DFT results

interfacial O interstitial in the coincidence cell of tetragonal MoSi2(110) on N-terminated WC-type TaN(0001), solute coverage 1 atom per 0.71 nm², 4:9 coincidence cell, 0.1° rotation, TaN strained 2.8% and 2.5% / DFT-r2SCAN (remark: this method missed its lab check; an idealized interface, with no sites tried inside the TaN; the fracture surfaces are metastable; the host has moments that may be an artifact) / Rice-Wang change in cleavage work per impurity atom (negative when embrittling), impurity left on the MoSi2 side of the cleaved interface: -0.51 eV / W_sep(segregated) − W_sep(clean) per unit area, solute on the MoSi2 fracture surface: -0.12 J m-2
lone Sn ad-atom on Co(0001) / RPBE / nearest-neighbor Co distance at the saddle point of the minimum-barrier hop: 2.58 Å / adatom z coordinate at the saddle point of the easiest hop, with the clean surface's topmost atom at z = 0: 2.19 Å / Bader charge at the transition state of the lowest-barrier hop: 0.33 e / magnitude of the adatom's Hirshfeld spin moment at the transition state of the lowest-barrier hop: 0.26 μ_B
gas-phase reaction GeH4 + NH3 → GeH3(NH2) + H2 / transition-state theory on CCSD(T)//PBE0-D3(BJ) (remark: not checked against measurements; the barrier from the reactants' complex may be much higher) / log10 of the rate per molecule in s⁻¹ at a co-reactant partial pressure of 100 Pa and 200 °C: -21.0 / log10 of the rate per molecule in s⁻¹ at a co-reactant partial pressure of 100 Pa and 300 °C: -16.6 / log10 of the rate per molecule in s⁻¹ at a co-reactant partial pressure of 100 Pa and 400 °C: -13.5
glassy InGaZnO4, O atom (bonded to 2 Ga and 1 Zn; 2.97 Å from the defect) at an O vacancy holding one H (charge +1; as H on metal; the missing O was bonded to 2 In, 1 Ga and 1 Zn; nearest metals In at 2.0 Å, Zn at 2.1 Å, Ga at 2.2 Å, In at 2.8 Å and Zn at 3.2 Å) / DFT-r2SCAN (remark: such values missed their lab check; a learned potential made the glass) / ¹⁷O quadrupolar coupling constant C_Q: 3.78 MHz / quadrupolar asymmetry parameter η_Q: 0.39
Fd-3m Ge_(1−x)Bi_x with x = 1.85% (8.1×10²⁰ substitutional Bi atoms per cm³), neutral dopants on a regular lattice, r2SCAN cell of the dopant-free crystal, SOC off, L valley used for the CBM / LAK on r2SCAN geometries (remark: not checked against measurements) / folding-corrected band slope dE/dk at the Fermi surface relative to the undoped band's: 0.97 / Bloch spectral weight of the unfolded band at the Fermi level E_F: 89 % / Bi contribution to the band at the Fermi level: 6.6 % / band weight on replaced host atom (undoped, at FS): 1.9 %
the gas-phase dissociative electron attachment e⁻ + InH2(NHtBu) → InH(NHtBu) + H⁻ / B2GP-PLYP-D3(BJ)//ωB97X-D3(BJ) (remark: not checked against measurements) / minimum energy thermochemically required for the reaction at 0 K: 2.44 eV
monoclinic hafnium oxide (space group P2_1/c, monoclinic), Mo_i, total magnetic moment 1 μB for q = -1 and 0 μB for q = -2 / HSE06 + one-dimensional multiphonon theory (remark: the carrier changes its orbital on the way; such values missed their lab check badly, and real capture can be far faster) / electron trapping cross-section at 300 K, direct multiphonon mechanism, trap charge -1 before capture: 1.8e-17 cm² / electron trapping cross-section at 150 K, direct multiphonon mechanism, trap charge -1 before capture: 1.4e-18 cm² / electron trapping cross-section at 450 K, direct multiphonon mechanism, trap charge -1 before capture: 6e-17 cm² / direct multiphonon electron capture coefficient at 300 K for the defect in charge state -1: 1.6e-10 cm³/s / apparent activation energy for thermally activated electron capture, from σ_n(T) near 300 K, capture at charge -1: 0.09 eV
B2H6(ads) on surface-fluorinated monoclinic-phase ZrO2(-111) with 18.0 F per 100 Å², molecularly adsorbed at 0.75 per nm² / r2SCAN+rVV10 (remark: the surface is metastable, as it has a lower form) / deformation energy of the surface: 0.09 eV / adsorbate distortion energy: 0.03 eV / interaction energy between the distorted adsorbate and distorted surface: -0.50 eV / nonlocal vdW term of the adsorption energy: -0.22 eV
gas-phase ion-pair formation e⁻ + GeH2Me2 → GeHMe2⁺ + H⁻ + e⁻ / CCSD(T)//ωB97X-D3(BJ) (remark: not checked against measurements) / minimum energy thermochemically required for the reaction at 0 K: 9.71 eV
α-alumina, Se_O, total magnetic moment 1 μB for q = +5 and 0 μB for q = +4 / HISS (remark: it has rearranged away from the named sites; an unsure charge correction; such values missed their lab check) / emission linewidth at 0 K for electron capture by the +5 charge state: 0.60 eV
amorphous In-Ga-Zn oxide (In:Ga:Zn = 5:1:6), O atom (neighbours Zn at 1.88 Å (which has 4 O), Zn at 1.94 Å (4 O), Zn at 2.00 Å (4 O), In at 2.20 Å (6 O); 2.39 Å from the defect) at interstitial H (charge 0; as H on metal; nearest metals Zn at 1.7 Å, In at 2.3 Å, In at 2.5 Å, In at 3.1 Å and Zn at 3.2 Å) / HSE06 on r2SCAN geometries (remark: a learned potential made the glass; the structure isn't a minimum in HSE06; this form is never the stable one in HSE06) / oxygen-17 isotropic hyperfine coupling (HFC): -29.3 MHz / ¹⁷O hyperfine principal value (smallest in magnitude): -10.9 MHz / principal ¹⁷O hyperfine coupling constant of intermediate magnitude: -11.0 MHz / largest-magnitude principal component of the oxygen-17 hyperfine interaction: -65.9 MHz
the gas-phase dissociation InCl2(NHtBu)⁺ → InCl(NHtBu) + Cl⁺ / ωB97M-V//ωB97X-D3(BJ) (remark: not checked against measurements; the ion is at best metastable) / dissociation energy at 0 K: 8.56 eV
single Rh adatom at an A-type step on Rh(111) with 50% Sb in the edge row, at every other site / transition-state theory on PBEsol (remark: the same calculation in r2SCAN+rVV10 missed its lab check on barriers; the adatom is metastable, as it's lower once it enters or rearranges the surface; the added element's arrangement is assumed) / hopping rate per path for step descent at 25 °C: 0.99 s⁻¹ / hopping rate per path for step descent at 100 °C: 310 s⁻¹ / hopping rate per path for step descent at 250 °C: 220000 s⁻¹ / hopping rate per path for step descent at 400 °C: 8.4e+06 s⁻¹
CH4 adsorbed on monolayer WSe2 (freestanding), molecularly adsorbed at 0.66 per nm² / HSE06-D3//r2SCAN+rVV10 (remark: not checked against measurements) / binding energy to the surface (negative if bound): -0.18 eV
YAG (YAG), Ge_Y / DD-RSH-CAM (remark: the host's gap may be too wide; this method missed its lab check) / (+/−) CTL above the VBM: 4.56 eV / (+/−) CTL below the CBM: 3.53 eV
gas-phase dissociative electron attachment e⁻ + MoCpCl(CO) → MoCpCl⁻ + CO / r2SCAN-D4//ωB97X-D3(BJ) (remark: not checked against measurements) / minimum energy thermochemically required for the reaction at 0 K: 1.01 eV